IrAsTe(100) slab (Pmn2₁), 5.9 Å thick film
functional: HSE
ionization energy: 5.02 eV

InLaSe₂ (Pmc2₁)
functional: HSE
volume: 26.5 Å³ per atom

delafossite ScCuO2 (R-3m), Te substituting for Cu, 1 in 7
functional: r2SCAN+rVV10
remark: doubtful: it includes the strain energy of another functional's geometry
substitution energy: 0.89 eV

SnGe₂Si₂ (Imm2), neutral Sn vacancy (site 1 of 2), 30-atom host supercell
functional: HSE
calculated gap between filled and empty levels: 0.000 eV